Computed values

[r2SCAN+U] Pb2CoPoO6 (P-1): E_form = -1.1 eV per atom
[DFT-r2SCAN] Au8Zn5Ga (I-4): average QTAIM atomic volume of Au = 20.8 Å³, average QTAIM atomic volume of Zn = 11.8 Å³, average QTAIM atomic volume of Ga = 13.5 Å³